{"compound": "pristine (001) facet of C54-type TiSi2", "system": "surface Ti atom (bonded to 8 Si, and to N of the adsorbate; level with the adsorbate-free surface's top heavy atom; one of 2 alike) beside intact adsorbed benzotriazole, adsorbate coverage of 0.64 per nm²", "method": "r2SCAN ΔSCF on r2SCAN+rVV10 geometries", "remark": "its lab check passed, but had no case like this; the thin slab distorts; the surface is metastable, as it has a lower form; its calibration, in a metal, may not carry over", "binding energy Eb of the titanium 2p3/2 level with respect to the Fermi energy after calibration to one experimental line [eV]": 453.97}
{"compound": "pristine Pt(111)", "system": "reaction MoO2Cl2 → MoO2Cl* + Cl* at a full inhibitor layer of 3-hexyne (bound by hexyne → C6H9* + ½ H2; 3.0 per nm²), surface cell area 1.67 nm², p = 10 Pa", "method": "transition-state theory on r2SCAN+rVV10", "remark": "not checked against measurements; an unconfirmed saddle; the product can fall back, so it assumes a further step that takes 1 s; with estimated vibrations", "log10(r_net / s⁻¹) per site at 250 °C, competing reactions neglected": -22.6, "log10(r_net / s⁻¹) per site at 400 °C, competing reactions neglected": -20.5, "log10(r_net / s⁻¹) per site at 550 °C, competing reactions neglected": -19.1}